{"formula": "HfO2", "sg": "Pca21", "case": "vacancy of Hf, charge -3, spin 1/2, about C1 symmetry, nucleus: Hf with 7 O at 2.00 to 2.27 Å, 2.12 Å from the atom with the most spin", "xc": "PBEsol on HSE06 geometries", "remark": "this charge is never the stable one; the electron may be partly the host's own", "spin density integrated over the atom's Voronoi cell [electrons]": -0.007}
{"formula": "the gas-phase reaction InMe2(iBu) → InMe2 + iBu", "xc": "PBE0-D3(BJ)", "d_reactant(In-C), leaving ligand [Å]": 2.180, "summed Wiberg-Mayer bond order to the departing ligand": 0.83, "relaxed bond stiffness (inverse compliance) of the bond being cleaved [N/m]": 173, "net Bader charge on the leaving group in the reactant [e]": -0.38, "electronic dissociation energy to unrelaxed fragments [kJ mol⁻¹]": 289}
{"formula": "substrate-free ZrO2 film 8 cation layers thick, cut parallel to the (-101) plane of the monoclinic P21/c crystal", "case": "with 1 × (O replaced by 2 Cl) on each face per 35 Å² cell", "xc": "r²SCAN on r²SCAN+rVV10 geometries", "remark": "not checked against measurements", "E_surf (mean of both faces, relative to the crystal and free HCl and H2O at 0 K) [J m⁻²]": 0.48, "energy measured from bulk monoclinic (P21/c) and reservoirs of free HCl and H2O at 0 K [meV per cation]": 131.5, "ΔE per O → 2 Cl exchange vs. the bare slab (HCl in, H2O out, negative if favorable) [eV]": -2.184, "magnitude of the vacuum-level offset between the two faces [eV]": 0.00}
{"formula": "CpH adsorbed on Al-terminated RuAl(100)", "xc": "rev-vdW-DF2", "remark": "this method missed its lab check on binding energies", "harmonic free energy of adsorption at 10 Pa and 200 °C [eV]": -0.16, "harmonic free energy of adsorption at 10 Pa and 300 °C [eV]": 0.12, "harmonic free energy of adsorption at 10 Pa and 400 °C [eV]": 0.40}
{"formula": "zinc-blende aluminium antimonide", "case": "vacancy on Sb's site, charge +3, no free-carrier scattering", "xc": "PBEsol (partly with r²SCAN force constants) + T-matrix and Boltzmann transport", "remark": "the same calculation in r2SCAN missed its lab check on dopants that give free carriers; the defect's scattering is probably a little low; a lower structure may have been missed; this charge state may not be the stable one", "κph (T = 300 K, n_def = 1 × 10¹⁷ cm⁻³) [W m⁻¹ K⁻¹]": 40.5, "lattice thermal conductivity at 300 K for a defect concentration of 1 × 10¹⁸ cm⁻³ [W m⁻¹ K⁻¹]": 38.5, "κph (T = 300 K, n_def = 1 × 10¹⁹ cm⁻³) [W m⁻¹ K⁻¹]": 27.5, "kph (300 K, defect conc. 1e20 cm⁻³) [W m⁻¹ K⁻¹]": 10.8}
{"formula": "a-Ga2O3", "case": "O atom (bonded to 3 Ga at 1.89 to 1.94 Å) (the higher in coupling of 2 such), defect-free, quenched sample 3", "xc": "LAK on r²SCAN geometries", "remark": "such values missed their lab check; a learned potential made the glass", "C_Q(¹⁷O) [MHz]": 7.09}
{"formula": "EtSH adsorbed on Si(111), with one CH3 on each top Si atom", "case": "coverage 0.87 per nm², intact", "xc": "HSE06-D3//r²SCAN+rVV10", "remark": "not checked against measurements", "adsorption energy E_ads (negative = exothermic) [eV]": -0.28}
{"formula": "amorphous SiO2 with 4.1 OH/nm²", "case": "reaction O-H* + Ru(tmm)(CO)3 → O-Ru(CO)3(tmm·H)* (Ru(tmm)(CO)3 = tricarbonyl(trimethylenemethane)ruthenium) at a full inhibitor layer of tris(dimethylamino)(methyl)silane (bound by SiMe(NMe2)3 + H* → SiC5H15N2* + C2H7N; 1.4 per nm²), less one molecule per cell,, 1.45 nm² cell", "xc": "rev-vdW-DF2//r²SCAN+rVV10", "remark": "not checked against measurements; one patch of a glass that a learned potential made; the slab has a lower form", "transition-state energy relative to the separated reactants [eV]": 0.36, "activation barrier from the adsorbed state [eV]": 1.06, "shift of the transition-state energy by the inhibitor, inhibited less uninhibited surface, each at its best site [eV]": 0.12, "reaction energy to the adsorbed products, relative to the separated reactants [eV]": -1.06}
{"formula": "gas-phase reaction RuI3 → RuI2 + I", "xc": "a collision-limit estimate on r²SCAN-D4//PBE0-D3(BJ) with Lindemann falloff", "remark": "not checked against measurements; spin-orbit coupling is treated only roughly", "log10(k_max / s⁻¹) at 300 °C in 100 Pa N2, with k_max an upper bound on the rate constant": -4.9}
{"formula": "perovskite-type SrTiO3/CaTiO3 superlattice with (110) interfaces", "case": "1 and 1 cation planes in turn, stress-free, space group P42mc, pseudocubic axes a ≤ b, single domain at 0 K and fixed strain", "xc": "GGA-PBEsol", "remark": "the same calculation in r2SCAN+rVV10 missed its lab check; the cell is polar, so this may be a frozen ferroelectric's response; omits the quantum motion that keeps real SrTiO3 non-polar", "⟨εs⟩": 122, "ε⊥(ω = 0) normal to the layers": 163, "static dielectric constant along a": 163, "static permittivity in the b direction": 163, "static permittivity εc": 39.5}
{"formula": "H-terminated Si0.5Ge0.5(100)-(2×1) (one H per dimer atom)", "case": "surface Si atom (bonded to 2 Si and Ge, and to O of the adsorbate; 1.3 Å below the adsorbate-free surface's top heavy atom) beside adsorbed atomic O, coverage 0.82 per nm²", "xc": "HSE06 ΔSCF on r²SCAN+rVV10 geometries", "remark": "one random arrangement of the alloy; a bond of the surface opens", "Si 2p3/2 BE (vs. E_vac of the adsorbate-free surface, one-point calibration to experiment) [eV]": 104.83, "Si 2p3/2 binding energy shift relative to the substrate peak [eV]": 0.83}
{"formula": "rutile-phase TiO2 with 5 substitutional Zr on the Ti sublattice per 8-formula-unit supercell", "case": "one quasi-random cell, stress-free, space group Imm2, the ideal rutile cell's axes a ≤ b", "xc": "GGA-PBEsol", "remark": "not checked against measurements; undoped rutile TiO2 comes out much too soft; includes local shifts around the defects", "polar displacement parallel to a averaged over titanium sites [Å]": 0.124, "b component of the average Ti polar displacement [Å]": 0.124, "mean polar off-centring of titanium along the c axis [Å]": 0.000}
{"formula": "substrate-free Hf0.5Zr0.5O2 film 3 cation layers thick, cut parallel to the (-101) plane of the monoclinic P21/c crystal", "case": "Hf and Zr in alternate planes, bare", "xc": "one-shot HSE06 on r²SCAN+rVV10 orbitals and geometries", "remark": "not checked against measurements; the film left that phase as it relaxed, and what it became depends on the search", "slab energy in excess of the bulk crystal divided by the total area of both surfaces [J m⁻²]": 1.228, "energy above the bulk monoclinic (P21/c) polymorph [meV per cation]": 895.0}
{"formula": "Cu", "sg": "Fm-3m", "case": "Te on Cu's site at the intrinsic stacking fault on (111)", "xc": "r²SCAN", "Q_Bader(Te), site nearest the fault plane [e]": -0.15, "nearest-neighbor distance of Te on the site nearest the fault plane [Å]": 2.619, "Bader charge of Te far from the fault [e]": -0.15, "dNN(Te) far from the fault [Å]": 2.618, "relaxation volume at a bulk-like site far from the fault plane [Å3]": 13.4}
{"formula": "aqueous cleavage of the Si-O bond of Si(CH2SiH3)(OH)2-OSiH3 (a cluster model of a low-k film or a silane's monolayer) by acid hydrolysis with H3O⁺", "case": "3 further explicit waters, etchant at 1 mol/L, an alternative to the lowest path found, direct path with no adduct", "xc": "LC-ωPBE-D3(BJ)/SMD//B3LYP-D4", "remark": "this method missed its lab check; probably too high, as the hydronium must stay beside the bond", "overall free-energy barrier ΔG‡ (25 °C, largest climb from the reactants or any earlier minimum) [kJ mol⁻¹]": 97.3}
{"formula": "O-vacancy defect in a-InGaZnO4 cooled at 3 K ps⁻¹", "case": "168-atom sample no. 5", "xc": "DD-PBE0", "remark": "a learned potential made the glass; not checked against measurements", "E_CBM − ε(+2/0), each charge state in its own ground-state site [eV]": 0.16}
{"formula": "4H-carborundum", "sg": "P63mc, #186", "case": "fluorine substitutional on carbon, 4H polytype, charge 0, spin 1/2, on the quasi-cubic site of C, about Cs symmetry, nucleus: C with 4 Si at 1.83 to 1.89 Å, 1.83 Å from the atom with the most spin, mean of 2 alike", "xc": "PBEsol on HSE06 geometries", "A_iso(¹³C) [MHz]": 20.5, "anisotropic ¹³C HFC A_aniso (A∥ = A_iso + 2A_aniso) [MHz]": 2.03, "spin density integrated over the atom's Voronoi cell [electrons]": 0.031}
{"formula": "an O vacancy near the interface of orthorhombic Hf0.5Zr0.5O2(100) on amorphous SiO2", "case": "5.0 Å into the amorphous SiO2 from interface 1, total charge 0, reaction: Si-Si + a free H atom → Si• + H-Si, or a bridge of H", "xc": "r²SCAN", "remark": "one path at one site in one model; may include a change elsewhere in the stack; the start is hardly a minimum; not checked against measurements", "energy of the initial state relative to the neutral site alone and a free H atom [eV]": -0.07}
{"formula": "(31-44) twin boundary in Mg-type Ru", "xc": "GGA-PBEsol", "remark": "the same calculation in r2SCAN missed its lab check", "σGB (grain boundary energy) [J m⁻²]": 2.251}
{"formula": "tetragonal polymorph of HfO2 (P42/nmc) with 6.25% of its cation sites taken by Y and 6.25% by Nb", "case": "stress-free, one quasi-random Hf28Y2Nb2O64 cell", "xc": "r²SCAN", "remark": "not checked against measurements; the tetragonal cell is distorted, and is tetragonal only on average; the cell is held, and may deform if free", "mean high-frequency relative permittivity": 4.76}
{"formula": "titanium(III) nitride", "sg": "Fm-3m, #225", "case": "randomly placed C atoms on N sites, 5.8 per 100 lattice sites, or 12% of the N sites, atoms at rest, averaged over directions", "xc": "LDA + Kubo-Greenwood on PBEsol geometries", "remark": "not checked against measurements", "electrical resistivity in the T → 0 limit [μΩ-cm]": 3.7, "residual electrical resistivity normalized by defect concentration [μΩ cm per % of sites]": 0.64}
{"formula": "titanium", "sg": "P63/mmc, #194", "case": "slip by 1/3[2-1-10] on (0001)", "xc": "LDA on r²SCAN geometries", "remark": "not checked against measurements; the true top may lie between two points", "unstable stacking-fault energy, also relaxed sideways [mJ/m²]": 396}
{"formula": "bare Mo(110)", "case": "ordered monolayer of the carboxylic acid C13H26O2 (R-COOH → RCOO* + ½ H2, R = dodecyl), 4.77 molecules per nm², 1 per cell", "xc": "rev-vdW-DF2", "remark": "not checked against measurements; a carboxylate has bent over, and binds through its carbon too", "ΔE_rxn per molecule (vs uncoated surface + gas, negative if favourable) [eV]": -3.24, "energy change per unit area on reaction of the gas with the uncoated surface (negative if energy is released) [eV/nm²]": -15.5}
{"formula": "O vacancy in the near-interface region of SiO2 on strained Si0.5Ge0.5(001) (matched to Si)", "case": "0.9 Å into the Si0.5Ge0.5 from interface 1, total charge +1, reaction: Si-H-Si → Si-Si + H on a nearby anion", "xc": "r²SCAN", "remark": "one path at one site in one model; only H's modes are counted; not checked against measurements", "zero-point energy correction to the forward activation energy, with hydrogen [eV]": -0.051, "forward-barrier shift from zero-point motion with deuterium [eV]": -0.036, "ΔE_ZPE,rev (H) [eV]": -0.189, "ZPVE correction to the reverse reaction barrier with D [eV]": -0.134, "ZPE correction to ΔE_rxn with ordinary hydrogen (protium) [eV]": 0.138, "ΔE_ZPE (reaction, D) [eV]": 0.098}
{"formula": "Si_Ni substitutional defect in the first atomic layer of the Ni-terminated δ-Ni2Si(100) surface", "case": "axes b < a < c", "xc": "BEEF-vdW on rescaled rev-vdW-DF2 geometries", "remark": "the same calculation in rev-vdW-DF2 missed its lab check on pure metals", "segregation energy relative to the equivalent site 4.4 Å below the surface (negative if this site is favored) [eV]": -1.46}
{"formula": "amorphous Ta2O5 with 4.7 OH/nm²", "case": "reaction O-H* + Ru(tmm)(CO)3 → O-Ru(CO)3(tmm·H)* (Ru(tmm)(CO)3 = tricarbonyl(trimethylenemethane)ruthenium) at a full inhibitor layer of acetic acid (bound by AcOH + OH* → C2H3O2* + H2O; 3.9 per nm²), less one molecule per cell,, 1.27 nm² cell", "xc": "optB88-vdW//r²SCAN+rVV10", "remark": "not checked against measurements; one patch of a glass that a learned potential made; the slab has a lower form", "transition-state energy relative to the separated reactants [eV]": -0.27, "activation barrier from the adsorbed state [eV]": 1.12, "shift of the transition-state energy by the inhibitor, inhibited less uninhibited surface, each at its best site [eV]": -0.33, "reaction energy to the adsorbed products, relative to the separated reactants [eV]": -1.03}
{"formula": "1,5-cyclooctadiene adsorbed as an adlayer on Ir(211)", "case": "1.09 nm² cell, cod: 1,5-cyclooctadiene", "xc": "RPBE//rev-vdW-DF2", "remark": "not checked against measurements", "average binding energy per adsorbate at 0.9 per nm², with negative meaning bound [eV]": -1.50, "average binding energy per adsorbate at 1.8 per nm², with negative meaning bound [eV]": -1.03, "average binding energy per adsorbate at 2.7 per nm², with negative meaning bound [eV]": -0.61}
{"formula": "aqueous oxidation of the Si-H bond of Si(SiH3)(PH2)(OH)-H (a cluster model of silicon with phosphorus) by H2O2", "case": "3 further explicit waters, etchant at 1 mol/L, multistep oxidation", "xc": "ωB97M-V/C-PCM//B3LYP-D4", "remark": "this method missed its lab check; the change with temperature is unreliable", "log10 of the Eyring rate constant per bond (s⁻¹) at 80 °C and 1 M etchant": -7.4}
{"formula": "gas-phase electron-impact dissociative ionization e + TiF(NH3) → Ti(NH3)⁺ + F + 2e", "xc": "B2GP-PLYP-D3(BJ)//ωB97X-D3(BJ)", "remark": "not checked against measurements; a ground state's spin is unsure", "minimum energy thermochemically required for the reaction at 0 K [eV]": 11.34}
{"formula": "gaseous AlCl2(OSiH3)", "xc": "PBE0-D3(BJ)", "total dipole moment [D]": 0.92, "E_HOMO [eV]": -9.02, "calculated HOMO–LUMO gap [eV]": 7.67, "ZPVE [kJ mol⁻¹]": 86.6, "S⦵(298 K) [J/(mol K)]": 388, "strongest infrared absorption peak, harmonic wavenumber [cm^-1]": 1154}
{"formula": "O vacancy in amorphous Ga–Zn–O with a cation ratio Ga:Zn of 5:1", "case": "174-atom sample no. 4", "xc": "HSE06 (relaxed in HSE06) + transition-state theory with r²SCAN prefactors", "remark": "a learned potential made the glass; not checked against measurements", "common logarithm of the defect's diffusion coefficient in cm² s⁻¹, charge state +2, 100 °C": -20.7, "common logarithm of the defect's diffusion coefficient in cm² s⁻¹, charge state +2, 200 °C": -16.7, "common logarithm of the defect's diffusion coefficient in cm² s⁻¹, charge state +2, 300 °C": -14.0, "common logarithm of the defect's diffusion coefficient in cm² s⁻¹, charge state +2, 400 °C": -12.1}
{"formula": "gas-phase dissociation MgMe(OH) → MgMe + OH", "xc": "CCSD(T)//ωB97X-D3(BJ)", "remark": "not checked against measurements", "BDE(0 K) [eV]": 4.84}